According to PW91, a PtNiSi2(100) slab in Pmn2_1 (7.0 Å thick film) has a vacuum work function of 4.9 eV.
At the PBE+D3 level, an alpha-quartz silicon dioxide(0001) slab (14.7 Å thick film) shows a calculated electronic band gap of 3.6 eV. Experimentally, bulk SiO2 (hexagonal, P3121) has a band gap of 8.9 eV (direct).
At the PET-MAD-S 1.6 (machine-learned potential) level, aluminum diboride in P6/mmm shows an E_form of 0.0 eV atom⁻¹. As measured, it has a formation enthalpy of -67 kJ/mol, or -0.231 eV/atom (hexagonal).
At the rev-vdW-DF2 level, P substituting for S in TaMoS2Se2 in P-6m2 (1 in 8) shows a substitutional energy of 2.1 eV.